DFT results

compound & system & functional & remark & result \\
\hline
gaseous MeN=CH2 & name: N-methylmethanimine & ωB97M-V without VV10//ωB97X-D3(BJ) & - & dipole moment 1.58 D; mean static electronic polarizability 5.37 Å³ \\
gaseous Lu(NEt2)3 & - & PBE0-D3(BJ) & - & dipole moment 3.36 D; HOMO energy -5.18 eV; theoretical HOMO-LUMO gap 4.41 eV; zero-point energy 1080.7 kJ/mol; standard entropy at 298 K 682 J/(mol K); harmonic wavenumber of the strongest infrared band 2927 cm-1 \\
gaseous Ti(NH2)2 & name: diamidotitanium & ωB97M-V without VV10//ωB97X-D3(BJ) & - & dipole moment 0.73 D \\
gaseous MoH(OSiH2OSiH2OH)(CO)5 & - & ωB97X-D3(BJ) & - & dipole moment 2.04 D \\
gaseous InFI & name: fluoroiodoindium & ωB97M-V without VV10//ωB97X-D3(BJ) & - & dipole moment 2.65 D \\
gaseous ScCl2(SH) & - & PBE0-D3(BJ) & - & dipole moment 0.66 D; HOMO energy -8.07 eV; theoretical HOMO-LUMO gap 5.11 eV; zero-point energy 29.2 kJ/mol; standard entropy at 298 K 357 J/(mol K); harmonic wavenumber of the strongest infrared band 466 cm-1 \\
two-atom system of uncharged Mg and Xe in free space & lowest electronic state found, positive if the Xe end is positive & scalar-relativistic r2SCAN & - & dipole moment (1.1 Å apart) 4.93 D; dipole moment (1.2 Å apart) 4.88 D; dipole moment (1.3 Å apart) 4.94 D; dipole moment (1.4 Å apart) 5.09 D; dipole moment (1.5 Å apart) 5.27 D; dipole moment (1.6 Å apart) 5.45 D \\
gaseous RhCp(C2Me2) & name: (2-butyne)(cyclopentadienyl)rhodium & ωB97M-V without VV10//ωB97X-D3(BJ) & - & dipole moment 0.19 D \\
gaseous Lu(OMe)3 & - & PBE0-D3(BJ) & - & dipole moment 0.06 D; HOMO energy -7.05 eV; theoretical HOMO-LUMO gap 5.52 eV; zero-point energy 321.7 kJ/mol; standard entropy at 298 K 495 J/(mol K); harmonic wavenumber of the strongest infrared band 1208 cm-1 \\
gaseous Mo(OHCH2O)(OH)F2 & - & ωB97X-D3(BJ) & - & dipole moment 5.25 D \\
gaseous Ir(C13H19)(cod) (C13H19 has SMILES C=C(C)[CH-]C1=CCC2CC1C2(C)C) & from the crystal with space group P21, 4 formula units per primitive cell & rev-vdW-DF2 & - & dipole moment 1.23 D; mean Ir-C bond length 2.208 Å \\
gaseous W(SiH3)(OH)F4 & - & ωB97X-D3(BJ) & - & dipole moment 3.04 D \\
gaseous P(CF3)Cl2 & - & PBE0-D3(BJ) & - & dipole moment 0.89 D; HOMO energy -8.29 eV; theoretical HOMO-LUMO gap 6.58 eV; zero-point energy 48.0 kJ/mol; standard entropy at 298 K 369 J/(mol K); harmonic wavenumber of the strongest infrared band 1162 cm-1 \\
gaseous Si(SiH3)2 & name: bis(silyl)silicon & ωB97M-V without VV10//ωB97X-D3(BJ) & - & dipole moment 0.33 D \\
two-atom system of uncharged Be and Nb in free space & lowest electronic state found, positive if the Nb end is positive & scalar-relativistic r2SCAN & - & dipole moment (0.35 Å apart) 0.55 D; dipole moment (0.4 Å apart) 0.56 D; dipole moment (0.45 Å apart) 1.61 D; dipole moment (0.5 Å apart) 1.95 D; dipole moment (0.6 Å apart) 2.65 D; dipole moment (0.7 Å apart) 3.21 D \\
two-atom system of uncharged Ru and Xe in free space & lowest electronic state found, positive if the Xe end is positive & scalar-relativistic r2SCAN & - & dipole moment (2.4 Å apart) 0.20 D; dipole moment (2.6 Å apart) 2.78 D; dipole moment (2.8 Å apart) 2.39 D; dipole moment (3 Å apart) 1.96 D; dipole moment (3.25 Å apart) 1.45 D \\
gaseous Zn(C4H11NO)(acac)2 (C4H11NO has SMILES CN(C)CCO) & from the crystal with space group P-1, 2 formula units per primitive cell & rev-vdW-DF2 & - & dipole moment 2.19 D; mean Zn-O bond length 2.152 Å; mean Zn-N bond length 2.202 Å \\
gaseous PdI & - & PBE0-D3(BJ) & - & dipole moment 4.33 D; HOMO energy -6.69 eV; theoretical HOMO-LUMO gap 2.45 eV; zero-point energy 1.3 kJ/mol; standard entropy at 298 K 269 J/(mol K); harmonic wavenumber of the strongest infrared band 214 cm-1 \\
gaseous Ni(SiH2Cl)Cl(PF3)3 & - & ωB97X-D3(BJ) & a species has a lower, rearranged form & dipole moment 2.47 D \\
gaseous [BH2I]2 & - & PBE0-D3(BJ) & - & dipole moment 1.23 D; HOMO energy -7.48 eV; theoretical HOMO-LUMO gap 5.84 eV; zero-point energy 124.3 kJ/mol; standard entropy at 298 K 336 J/(mol K); harmonic wavenumber of the strongest infrared band 1623 cm-1 \\
gaseous Si(OSiH3)3(N(CH3)2) & - & ωB97X-D3(BJ) & - & dipole moment 1.27 D \\
gaseous Ge(OH)(OtBu) & name: (tert-butoxo)(hydroxo)germanium & ωB97M-V without VV10//ωB97X-D3(BJ) & - & dipole moment 2.43 D \\
gaseous NbHCl4 & - & PBE0-D3(BJ) & - & dipole moment 0.32 D; HOMO energy -8.58 eV; theoretical HOMO-LUMO gap 4.79 eV; zero-point energy 34.2 kJ/mol; standard entropy at 298 K 376 J/(mol K); harmonic wavenumber of the strongest infrared band 420 cm-1 \\
two-atom system of uncharged Ni and Rb in free space & lowest electronic state found, positive if the Rb end is positive & scalar-relativistic r2SCAN & - & dipole moment (0.6 Å apart) 0.86 D; dipole moment (0.7 Å apart) 0.64 D; dipole moment (0.8 Å apart) 0.73 D; dipole moment (0.9 Å apart) 1.92 D; dipole moment (1 Å apart) 2.67 D; dipole moment (1.1 Å apart) 3.16 D \\